crystal, symmetry, case, functional, remark, work function Φ [eV]
Co2GeSi, P21, "(100) surface, 9.0 Å film", PBEsol, -, 4.59
C11b molybdenum digermanide, -, "(110) surface, 11.8 Å slab", PBEsol, -, 4.36
monoclinic HfWO4, P2_1, "(001) surface, 10.3 Å slab", PBEsol, -, 2.71
monoclinic Au9HgSn2, C2, "(100) surface, 13.2 Å slab", r2SCAN, -, 4.64
PdNi, P-6m2, "(11-20) surface, 4.1 Å film", PBE, -, 4.67
B2 CoTi, Pm-3m, "(110) surface, 16.9 Å film", r2SCAN, doubtful, 4.15
1T-chromium ditelluride, -, "free-standing 2D crystal, thickness of 3 layers", rVV10, -, 5.32
K2Au3, Immm, "(100) surface, 9.7 Å film", r2SCAN, -, 2.86